First-principles data

r²SCAN+rVV10 run on O3 on clean TaC(100), coverage 0.78 per nm², intact (remark: at best metastable, as a reacted form is lower in r2SCAN+rVV10) finished: shortest bond from adsorbate O to surface Ta = 1.96 Å, largest Δd(O-O) on adsorption = 0.181 Å